First-principles data

At the DFT (PBEsol) level, the band of the bend of OH bonded to Si (mixed with the Si-O stretch of OH bonded to Si; bend of CH bonded to two C and Hf; one mode per cell) at the reacting site after the step O-H* + HfCp2Me2 → O-Hf(C5H5)2Me* + CH4 on Q³ α-cristobalite SiO2(101) surface (4.9 SiOH nm⁻²) (1.6 nm² cell) (remark: not checked against measurements; the product may have lower forms; rough, from few k-points) shows an infrared intensity (per cell, summed over both in-plane directions) of 59 km/mol.